| formula | symmetry | case | theory | result |
|---|---|---|---|---|
| SrGaAlSe₄ | P4/nbm, no. 125 | (100) facet, t_film = 7.7 Å | hybrid DFT (HSE06) | surface energy 0.19 J/m² |
| Ir₃Cu | P4/mmm, no. 123 | Rh dopant on an Ir site (next to 12 Ir), doped with 4.17% rhodium | DFT (r2SCAN) | density of states within about 0.4 eV of the Fermi level 0.792 states/eV per atom |
| ZrSn3S7Se | Pm | sheet, 1 layer | HISS | mean electron effective mass 0.33 electron masses |
| Hf2S3Te | C2/m | sheet, 3 layers | rVV10 | density of states within about 0.2 eV of the Fermi level 0.094 states/eV per atom |